Simulation summary

| Compound | Space group | System | Theory | Result |
|---|---|---|---|---|
| KNiSe2 | R-3m | - | r2SCAN+rVV10 | heat of formation -0.66 eV/atom |
| Rb2KFeF6 | Fm-3m | start: HSE06 | DFT (HSE06) | bandgap of the HSE06 calculation used as input to G0W0 5.29 eV |
| rhodium diphosphide | Pa3̄, cubic | no spin | r²SCAN | heat of formation -0.57 eV/atom |
| MoSiO₅ | P4/n, tetragonal | - | r²SCAN | magnetization M 0.00 μ_B/atom |
| PbHfO3 | Cmcm | - | r2SCAN+rVV10 | D_calc 10.30 g/cm³; E_hull (compound itself excluded from the hull) 95 meV per atom; E_coh per atom 6.40 eV/atom |
| Tl₂TiBr₆ | P2₁/c, monoclinic | - | r2SCAN+rVV10 | ΔE for Br(s) release 1.36 eV/atom; first-stage gravimetric bromine release capacity 8.5 % |
| Hg₃Te₂At₂ | R3̄m, rhombohedral | - | HSE | calculated Eg^dir 2.03 eV |
| ZrNb₃O₆ | R3̄, rhombohedral | - | r²SCAN | V/N 14.1 Å3/atom |